{"formula": "Ho2CdS4", "sg": "Fd-3m", "case": "at 300 K", "xc": "r²SCAN+rVV10", "frequency at which the normalised accumulated lattice thermal conductivity reaches 50% [cm-1]": 27, "frequency at which the normalised accumulated lattice thermal conductivity reaches 90% [cm-1]": 94}